DFT results

amorphous mixed oxide of indium, gallium and zinc in the atomic proportions 1:3:6, O vacancy (charge +1; the missing O was bonded to 1 In and 2 Zn; nearest metals In at 2.0 Å, Zn at 2.5 Å, Zn at 2.9 Å, Zn at 2.9 Å and Zn at 3.0 Å) | HSE06 on r2SCAN geometries (remark: not checked against measurements; a learned potential made the glass; it may ionize in a larger cell; this form is never the stable one in HSE06) | rms width of the whole ESR spectrum from In, Ga and H hyperfine coupling 638.2 mT | rms width of the whole ESR spectrum from In, Ga and H hyperfine coupling with the dominant nucleus omitted 25.5 mT | unpaired-spin participation ratio relative to the cell size (about 150 atoms) 0.028
amorphous mixed oxide of indium, gallium and zinc in the atomic proportions 5:1:6, O vacancy (charge +1; the missing O was bonded to 2 In and 2 Zn; nearest metals In at 2.0 Å, Zn at 2.1 Å, In at 2.2 Å, Zn at 2.6 Å and Ga at 3.6 Å) | r2SCAN (remark: not checked against measurements; a learned potential made the glass; this form is never the stable one in HSE06) | rms width of the whole ESR spectrum from In, Ga and H hyperfine coupling 406.0 mT | rms width of the whole ESR spectrum from In, Ga and H hyperfine coupling with the dominant nucleus omitted 28.8 mT | unpaired-spin participation ratio relative to the cell size (about 160 atoms) 0.038
glassy InGaZnO4, interstitial H (charge 0; as H on metal; nearest metals Zn at 1.7 Å, Zn at 1.7 Å, Ga at 3.1 Å, Ga at 3.2 Å and Zn at 3.4 Å) | HSE06 on r2SCAN geometries (remark: not checked against measurements; a learned potential made the glass; the structure isn't a minimum in HSE06; this form is never the stable one in HSE06) | rms width of the whole ESR spectrum from In, Ga and H hyperfine coupling 11.4 mT | rms width of the whole ESR spectrum from In, Ga and H hyperfine coupling with the dominant nucleus omitted 4.1 mT | unpaired-spin participation ratio relative to the cell size (about 170 atoms) 0.064
amorphous In-Ga-Zn oxide (In:Ga:Zn = 3:1:2), interstitial H (charge 0; as H on metal; nearest metals Zn at 1.7 Å, Zn at 1.9 Å, Zn at 2.7 Å, In at 3.0 Å and Zn at 3.1 Å) | LAK on r2SCAN geometries (remark: not checked against measurements; a learned potential made the glass; the structure isn't a minimum in HSE06; this form is never the stable one in HSE06) | rms width of the whole ESR spectrum from In, Ga and H hyperfine coupling 16.7 mT | rms width of the whole ESR spectrum from In, Ga and H hyperfine coupling with the dominant nucleus omitted 7.5 mT | unpaired-spin participation ratio relative to the cell size (about 170 atoms) 0.040
In-Ga-O in the amorphous phase (In:Ga at. ratio 1:1), O vacancy (charge +1; the missing O was bonded to 3 In; nearest metals In at 2.0 Å, In at 2.1 Å, In at 2.5 Å, Ga at 3.4 Å and In at 3.4 Å) | HSE06 on r2SCAN geometries (remark: not checked against measurements; a learned potential made the glass; this form is never the stable one in HSE06) | rms width of the whole ESR spectrum from In, Ga and H hyperfine coupling 429.5 mT | rms width of the whole ESR spectrum from In, Ga and H hyperfine coupling with the dominant nucleus omitted 54.9 mT | unpaired-spin participation ratio relative to the cell size (about 180 atoms) 0.032
In-Ga-O in the amorphous phase (In:Ga at. ratio 1:5), O vacancy (charge +1; the missing O was bonded to 1 In and 2 Ga; nearest metals Ga at 1.7 Å, In at 1.9 Å, Ga at 2.3 Å, Ga at 3.2 Å and Ga at 3.4 Å) | HSE06 on r2SCAN geometries (remark: not checked against measurements; a learned potential made the glass; this form is never the stable one in HSE06) | rms width of the whole ESR spectrum from In, Ga and H hyperfine coupling 136.9 mT | rms width of the whole ESR spectrum from In, Ga and H hyperfine coupling with the dominant nucleus omitted 57.8 mT | unpaired-spin participation ratio relative to the cell size (about 180 atoms) 0.040
amorphous In-Ga-Zn oxide (In:Ga:Zn = 1:1:2), O vacancy holding one H (charge 0; as H on metal; the missing O was bonded to 1 In and 2 Zn; nearest metals In at 1.6 Å, Zn at 2.2 Å, Zn at 2.4 Å, Zn at 3.1 Å and Ga at 3.4 Å) | r2SCAN (remark: not checked against measurements; a learned potential made the glass; it may ionize in a larger cell; this form is never the stable one in HSE06) | rms width of the whole ESR spectrum from In, Ga and H hyperfine coupling 339.0 mT | rms width of the whole ESR spectrum from In, Ga and H hyperfine coupling with the dominant nucleus omitted 32.7 mT | unpaired-spin participation ratio relative to the cell size (about 160 atoms) 0.049
Ga-Zn-O in the amorphous phase (Ga:Zn at. ratio 5:1), O vacancy (charge +1; the missing O was bonded to 2 Ga and 1 Zn; nearest metals Ga at 1.8 Å, Zn at 2.0 Å, Ga at 2.7 Å, Ga at 3.2 Å and Ga at 3.7 Å) | HSE06 on r2SCAN geometries (remark: not checked against measurements; a learned potential made the glass; this form is never the stable one in HSE06) | rms width of the whole ESR spectrum from In, Ga and H hyperfine coupling 105.9 mT | rms width of the whole ESR spectrum from In, Ga and H hyperfine coupling with the dominant nucleus omitted 2.5 mT | unpaired-spin participation ratio relative to the cell size (about 170 atoms) 0.026